Y₂Pt₃AgGa₄ [P-4m2] was studied in r2SCAN meta-GGA, where its field gradient Vzz (Y) equals 5.25 ×10²¹ V/m², its field gradient's asymmetry (Y) equals 0.13, its field gradient Vzz (Ag) equals 5.06 ×10²¹ V/m² and its field gradient's asymmetry (Ag) equals 0.00. Within r2SCAN meta-GGA, KLaZrO₄ [P-42₁m] is found to have a quadrupole coupling size (La) of 57.3 MHz, a highest NQR line (La) of 11.8 MHz, a field gradient Vzz (Zr) of 3.92 ×10²¹ V/m², a field gradient's asymmetry (Zr) of 0.31, a quadrupole coupling size (Zr) of 16.7 MHz and a highest NQR line (Zr) of 4.92 MHz.